DFT results

Ca5Au4Mg (space group P4/mmm) / SevenNet-0 (machine-learned potential) / volume: 25.7 Å³ per atom
Rb₂CuNiCl₆ (space group No. 164), +1% biaxial strain in the (0001) plane / r²SCAN / strain normal to the (0001) plane: -0.262 %
W₃MoO₁₂ (space group No. 107) / evGW0@r2SCAN / calculated smallest direct gap: 1.209 eV / median energy of the optical transitions: 5.513 eV
In4ZrTe4 (space group P-1), +2% uniaxial strain along [001] / N12 / energy relative to the unstrained cell: 1.247 meV/atom / uniaxial stress, positive in tension: 0.704 GPa
barium magnesium tetrafluoride (BaMgF₄) (space group No. 63), +3% uniaxial strain along [010] / PBEsol (remark: doubtful: two programs disagree under PBEsol) / hole mass (harmonic mean over directions): 7.542 m_e
carbon dioxide (CO₂) (space group No. 136), started as P42/mnm / r²SCAN (remark: doubtful: it includes the strain energy of another functional's geometry) / energy of formation: -1.35 eV per atom
ZrMn4In (space group F-43m), spins tetrahedral / HSEsol / calculated band gap: 0.00 eV
disilver sulfide (Ag₂S) (space group No. 12), on the lattice of In2S / PBEsol / density of states within about 0.2 eV of the Fermi level: 0.167 states/eV per atom